Within r²SCAN, triclinic Ag$_{3}$Au$_{4}$Ga$_{4}$ [P$\bar{1}$, triclinic] is found to have a spectral width of the hyperbolic regime of 0.00 eV and an average interband contribution to Im(ε) in the 800–2500 nm range of 61.
Within r²SCAN, hexagonal ZrCu$_{4}$Al [P6/mmm, hexagonal] is found to have a spectral width of the hyperbolic regime of 0.00 eV and an average interband contribution to Im(ε) in the 800–2500 nm range of 36.
Within r²SCAN, orthorhombic BaAu$_{5}$Sn$_{2}$ [Immm, orthorhombic] is found to have a spectral width of the hyperbolic regime of 0.00 eV and an average interband contribution to Im(ε) in the 800–2500 nm range of 32.
hexagonal TaNbS$_{4}$ [P$\bar{6}$m2, hexagonal] was studied in r2SCAN+rVV10, where its spectral width of the hyperbolic regime equals 0.20 eV and its average interband contribution to Im(ε) in the 800–2500 nm range equals 1.6.